Simulation summary

| Formula | Space group | Case | Theory | Result | experiment |
|---|---|---|---|---|---|
| MoPb₂ | P6₂22 | - | DFT (PBE) | lowest optical phonon at the zone centre (negative if imaginary) 44.14 cm⁻¹ | - |
| matlockite (PbFCl) | - | -3% equibiaxial strain in (100) | DFT (PBEsol) | lowest optical phonon at the zone centre (negative if imaginary) 45.51 cm⁻¹; mean electronic relative permittivity 4.883; long-wavelength refractive index (mean over directions) 2.210 | unstrained PbFCl (P4/nmm): refractive index = 2.15 (single crystal, at 420 nm) |
| IrNiSi4 | R-3m | - | MACE-MPA-0 (machine-learned potential) | lowest optical phonon at the zone centre (negative if imaginary) 68.86 cm⁻¹ | - |
| WGe2 | I4/mmm | at 4.5 GPa | DFT (PBEsol) | lowest optical phonon at the zone centre (negative if imaginary) 179.2 cm⁻¹ | - |
| In₃Al₄P₄As₃ | R3m | - | GFN1-xTB (tight binding) | lowest optical phonon at the zone centre (negative if imaginary) 10.81 cm⁻¹ | - |
| MgHgI4 | P-4m2 | - | PBE+D3(BJ) | lowest optical phonon at the zone centre (negative if imaginary) 15.58 cm⁻¹; mean electronic relative permittivity 4.689; long-wavelength refractive index (mean over directions) 2.165 | - |
| Nb₆PtAl | Pm3̄ | - | PET-OMat-S (machine-learned potential) | lowest optical phonon at the zone centre (negative if imaginary) 102.0 cm⁻¹ | - |
| CaF2-type cobalt disilicide | - | -1.5% equibiaxial strain in (001) | DFT (PBEsol) | lowest optical phonon at the zone centre (negative if imaginary) 328.5 cm⁻¹ | - |
| yttrium orthoaluminate | R3̄c | +1.5% equibiaxial strain in (0001) | PET-MAD-S 1.6 (machine-learned potential) | lowest optical phonon at the zone centre (negative if imaginary) -34.96 cm⁻¹ | - |
| WPCl | - | sheet, +2% biaxial strain in its plane | DFT (PBEsol) | lowest optical phonon at the zone centre (negative if imaginary) 214.9 cm⁻¹ | - |
| ZrHfO₄ | P4/mmm | at 5 GPa | DFT (PBEsol) | lowest optical phonon at the zone centre (negative if imaginary) -199.8 cm⁻¹ | - |
| Sn₂LaNbO₆ | P4/mmm | - | MACE-MPA-0 (machine-learned potential) | lowest optical phonon at the zone centre (negative if imaginary) -368.2 cm⁻¹ | - |
| CdGa₂GeN₄ | I4̄ | - | SevenNet-l3i5 (machine-learned potential) | lowest optical phonon at the zone centre (negative if imaginary) 138.3 cm⁻¹ | - |
| Ti3MoAl8 | Amm2 | - | EAM (force field) | lowest optical phonon at the zone centre (negative if imaginary) 89.17 cm⁻¹ | - |
| WMoO₆ | P4/n | - | PET-OMat-S (machine-learned potential) | lowest optical phonon at the zone centre (negative if imaginary) -90.38 cm⁻¹ | - |
| NaBiO₂ | R3̄m | - | MACE-MPA-0 (machine-learned potential) | lowest optical phonon at the zone centre (negative if imaginary) -46.97 cm⁻¹ | - |
| ZrSnSe₄ | - | sheet, strained -1.2% along both in-plane axes | DFT (PBEsol) | lowest optical phonon at the zone centre (negative if imaginary) 18.72 cm⁻¹ | - |
| gray As | R-3m | +2.4% uniaxial strain along [1-100] | r²SCAN+rVV10 | lowest optical phonon at the zone centre (negative if imaginary) 164.7 cm⁻¹ | - |
| Na2ZnNbO4 | P-6m2 | - | SevenNet-l3i5 (machine-learned potential) | lowest optical phonon at the zone centre (negative if imaginary) 40.43 cm⁻¹ | - |
| Si₃C | R3m | - | Tersoff (force field) | lowest optical phonon at the zone centre (negative if imaginary) 235.5 cm⁻¹ | - |
| yttrium hexaboride | Pm3̄m | - | DFT (r2SCAN) | lowest optical phonon at the zone centre (negative if imaginary) 116.2 cm⁻¹ | - |
| K2CuSb | Cmcm | - | DFT (PBE) | lowest optical phonon at the zone centre (negative if imaginary) 24.13 cm⁻¹ | - |
| Ca₂InSb | Amm2 | - | DFT (LDA) | lowest optical phonon at the zone centre (negative if imaginary) 45.06 cm⁻¹ | - |
| aluminum nitride | - | cell parameters taken from WN | DFT (PBEsol) | lowest optical phonon at the zone centre (negative if imaginary) 121.1 cm⁻¹ | - |